Calculations on Zr₃Pt₂AuAl₃ in P6̄2m with r2SCAN yield a resistivity × MFP, worst axis of 47.2 ×10⁻¹⁶ Ω m².
Calculations on Sc₂MgTiN in P4/mmm with r2SCAN yield a size of the Mg NMR quadrupolar coupling C_Q of 0.729 MHz, a highest nuclear quadrupole resonance frequency of magnesium of 0.219 MHz, an EFG tensor eigenvalue V_zz for Ti of -9.52 ×10²¹ V/m², a η of the EFG at Ti of 0.00, a size of the Ti NMR quadrupolar coupling C_Q of 56.9 MHz and a highest nuclear quadrupole resonance frequency of titanium of 12.2 MHz.
Calculations on Ti₃TaMn₂ in P4/mmm with r2SCAN yield an interband contribution to ε_2 at 3 eV of 23 and an interband contribution to ε_2 at 5 eV of 12.
Calculations on RbTl₂BiBr₆ in R3 with r2SCAN+rVV10 yield a size of the Bi NMR quadrupolar coupling C_Q of 0.822 MHz and a highest nuclear quadrupole resonance frequency of bismuth of 0.137 MHz.
Calculations on HfGeCl₆ in P3̄1c with r2SCAN+rVV10 yield a formation energy relative to the convex hull of 0.0 meV atom⁻¹, a cohesion energy of 4.04 eV atom⁻¹, a theoretical density of 3.60 g/cm^3 and a formation energy with SOC of -1.714 eV atom⁻¹.
Calculations on AgAlTeSe in Cc with r2SCAN+rVV10 yield an elastic tensor component C46 of -1.5 GPa.
Calculations on CaPd₄ZnAl₂ in R3̄m with r2SCAN yield a shear modulus G of 36.1 GPa, an elastic modulus (E) of 95.2 GPa, a Poisson's ratio of 0.32, a theoretical density of 7.22 g/cm^3, an incompressibility K of 76.7 GPa and a universal anisotropy of 1.4.
With r2SCAN+rVV10, we obtain for Ba2HgSb2 in Cmc21 an elastic tensor component C11 of 71.4 GPa, an elastic tensor component C12 of 27.5 GPa, an elastic tensor component C13 of 24.7 GPa, an elastic tensor component C22 of 52.6 GPa, an elastic tensor component C23 of 23.4 GPa and an elastic tensor component C33 of 36.1 GPa.
With r2SCAN+rVV10, we obtain for C14H19NO5 in P1 a nearest-neighbour bond length d(H–O) of 1.01 angstrom, a nearest-neighbour bond length d(C–H) of 1.08 angstrom, a nearest-neighbour bond length d(C–O) of 1.21 angstrom, a shortest C–C distance of 1.36 angstrom and a nearest-neighbour bond length d(C–N) of 1.36 angstrom.
With r2SCAN, we obtain for CaLaPd5Si2 in P4/mmm a bandwidth of hyperbolic dispersion of 0.00 eV and a ⟨ε_2^inter⟩ (800–2500 nm) of 30.
With r2SCAN+rVV10, we obtain for BaTiTe₃ in C222₁ an EFG tensor eigenvalue V_zz for Ba of 2.64 ×10²¹ V/m², a η of the EFG at Ba of 0.41, a size of the Ba NMR quadrupolar coupling C_Q of 15.1 MHz, a highest nuclear quadrupole resonance frequency of barium of 7.74 MHz, an EFG tensor eigenvalue V_zz for Ti of -2.71 ×10²¹ V/m² and a η of the EFG at Ti of 0.09.
With HSE06, we obtain for C₆H₁₀Br₂Cl₂CuN₈ in P2₁/c a largest unsigned sphere-projected magnetic moment among copper sites of 0.65 μ_B.
Calculations on Li₂Tl₂ThS₄ in C2/m with HSE06 yield a theoretical band gap of 2.6 eV.
Calculations on Pd8As2S in C2/m with r2SCAN yield an interband contribution to ε_2 at 3 eV of 13 and an interband contribution to ε_2 at 5 eV of 6.2.
With r2SCAN, we obtain for Li3AgNp2S6 in C2/m an absolute local spin moment on Np including SOC of 2.70 μ_B.
Calculations on Mn₆CoRu₅ in Immm with r2SCAN yield an unscreened plasma frequency of 4.05 eV, a √⟨v_F²⟩ of 3.78 ×10⁵ m/s, a ρλ of 12.7 ×10⁻¹⁶ Ω m², a smallest principal plasma frequency of 3.97 eV, a largest principal plasma frequency of 4.18 eV and an electrical resistivity times electron mean free path (ρ·λ) for transport along the best axis of 11.9 ×10⁻¹⁶ Ω m².